{"compound": "amorphous SiO2 with 1.4 × 10¹⁴ free OH groups/cm²", "system": "etch step (*O)2SiF2 + HF(g) → (*O)SiF3 + *OH (HF breaking the Si-O back bond, with a neighbouring group of the surface as the proton's relay; once the site has reacted with 1 HF), cleavage of the 1.60 Å bond of the Si initially coordinated by F at 1.58 and 1.58 Å and O at 1.59 and 1.60 Å, cell area 1.45 nm²", "method": "HSE06-D3(BJ)//r²SCAN+rVV10 with a CCSD(T) cluster correction", "remark": "r2SCAN+rVV10 missed its lab check on barriers; in some methods the barrier is that of a needless saddle; one patch of a glass that a learned potential made; one site of one small amorphous model; other bonds change too; the surface is metastable, as it has a lower form", "barrier height ΔE‡ above the adsorbed pre-reaction complex [eV]": 1.58, "Ea,overall (largest value of later-state energy minus earlier-state energy) [eV]": 1.58}